{"compound": "(111)-oriented vacancy-ordered double perovskite Cs2I6Te surface", "system": "6.7 Å thick film", "method": "DFT (LDA)", "electron affinity [eV]": 4.37}
{"compound": "(001)-oriented scheelite-type AgO4Re surface", "system": "11.6 Å thick film", "method": "DFT (r2SCAN)", "electron affinity [eV]": 4.94}
{"compound": "Sn", "space_group": "P63/mmc", "system": "(0001) surface, 7.7 Å film, hydrogen-capped", "method": "DFT (LDA)", "electron affinity [eV]": 4.31}
{"compound": "O4Pb3Sn", "space_group": "I4mm", "system": "2D sheet, 2-layer-thick film", "method": "DFT (LDA)", "remark": "doubtful", "electron affinity [eV]": 2.23}
{"compound": "AlSe", "space_group": "C2/m", "system": "2D sheet, 3-layer-thick film", "method": "HSE06@PBE", "electron affinity [eV]": 3.26}
{"compound": "GaSb3Se4Te2", "space_group": "Cm", "system": "2D sheet, 2-layer-thick film", "method": "DFT (LDA)", "remark": "doubtful", "electron affinity [eV]": 4.85}
{"compound": "NaLiH4N2", "space_group": "Fdd2", "system": "(010) surface, 10.5 Å film", "method": "HSEsol", "electron affinity [eV]": 1.40}
{"compound": "Hg2SeTe", "space_group": "Pmc21", "system": "(110) surface, 7.7 Å film", "method": "DFT (PBE)", "electron affinity [eV]": 4.29}
{"compound": "BiSbSnTe4", "space_group": "R3m", "system": "2D sheet, layer count 1", "method": "rev-vdW-DF2", "electron affinity [eV]": 4.48}
{"compound": "(010)-oriented M'-type O4TaY surface", "system": "10.8 Å thick film", "method": "DFT (PBEsol)", "electron affinity [eV]": 3.49}
{"compound": "(11-20)-oriented PbSSeSn surface", "space_group": "R3m", "system": "10.5 Å thick film", "method": "DFT (PBEsol)", "electron affinity [eV]": 3.92}
{"compound": "(11-20)-oriented alpha-AlLiO2 surface", "space_group": "R-3m", "system": "7.1 Å thick film", "method": "DFT (PBE)", "electron affinity [eV]": 2.39}
{"compound": "(110)-oriented Cl4I2Li3Na3 surface", "space_group": "P2/m", "system": "3.5 Å thick film", "method": "DFT (PBEsol)", "electron affinity [eV]": 2.46}
{"compound": "(010)-oriented GeO4Si surface", "space_group": "Cmmm", "system": "12.3 Å thick film", "method": "PBE+D3(BJ)", "electron affinity [eV]": 5.39}
{"compound": "(110)-oriented zinc-blende CdSe surface", "space_group": "F-43m", "system": "4.3 Å thick film", "experimental value": "CdSe (hexagonal, P63mc): electron affinity 4.95 eV", "method": "RPBE", "electron affinity [eV]": 3.61}
{"compound": "(110)-oriented cubic AlP surface", "system": "5.8 Å thick film", "method": "DFT (r2SCAN)", "electron affinity [eV]": 5.17}
{"compound": "MgZnO2", "space_group": "Pmc21", "system": "(010) surface, 11.2 Å film", "method": "DFT (PBEsol)", "electron affinity [eV]": 3.49}
{"compound": "Pb2PF", "space_group": "R-3m", "system": "(11-20) surface, 8.3 Å film", "method": "DFT (PBE)", "electron affinity [eV]": 3.60}
{"compound": "As2Se3", "space_group": "P21/c", "system": "sheet, 3 layers", "method": "PBE+D3(BJ)", "electron affinity [eV]": 4.01}
{"compound": "(11-20)-oriented AlGa2In2Sb5 surface", "space_group": "R3m", "system": "4.5 Å thick film", "method": "DFT (r2SCAN)", "electron affinity [eV]": 3.74}
{"compound": "SSeW", "space_group": "R3m", "system": "2D sheet, 2-layer-thick film", "method": "r2SCAN+rVV10", "remark": "doubtful", "electron affinity [eV]": 4.60}
{"compound": "(100)-oriented Ag3Cl4Li surface", "space_group": "C2/m", "system": "6.4 Å thick film", "method": "HSE06@PBE", "electron affinity [eV]": 3.54}
{"compound": "2H-I2Pb", "system": "2D sheet, 3-layer-thick film", "method": "DFT (LDA)", "electron affinity [eV]": 4.27}
{"compound": "(11-20)-oriented Mg2SSe surface", "space_group": "R3m", "system": "4.1 Å thick film", "method": "HSE06@PBE", "electron affinity [eV]": 3.01}